First-principles data

r2SCAN+rVV10 gives atomic N adsorbed on α-quartz SiO2(0001) with 9.7 geminal silanols per nm² (coverage 0.70 per nm²) (remark: at best metastable, as a reacted form is lower in r2SCAN+rVV10) a nearest nonbonded approach of adsorbate N to surface Si of 3.46 Å.